Simulation summary

amorphous HfO2 with 6.7 OH per nm², MoO2Cl2 adsorbed on a full inhibitor layer of butanethiol (bound by BuSH + OH* → C4H9S* + H2O; 3.3 per nm²), 1.19 nm² cell | transition-state theory on r2SCAN+rVV10 (remark: not checked against measurements; one patch of a glass that a learned potential made; with estimated vibrations) | Arrhenius activation energy of molecular desorption (400 °C): 1.19 eV | log10 of the prefactor of molecular desorption in s⁻¹ (400 °C): 17.9 | log10 of the rate constant of molecular desorption in s⁻¹ (250 °C): 6.5 | log10 of the rate constant of molecular desorption in s⁻¹ (400 °C): 9.0 | log10 of the rate constant of molecular desorption in s⁻¹ (550 °C): 10.7
gaseous ZrF4(CO)⁻, doublet, anion of: carbonyltetrafluorozirconium | ωB97X-D3(BJ) | Hirshfeld charge on the Zr atom: 0.66 e | Hirshfeld charge on each F atom: -0.34 e | Hirshfeld charge on the carbonyl ligand: -0.32 e | Hirshfeld spin population on the Zr atom: 0.28 | Hirshfeld spin population on each F atom: 0.01 | Hirshfeld spin population on the carbonyl ligand: 0.67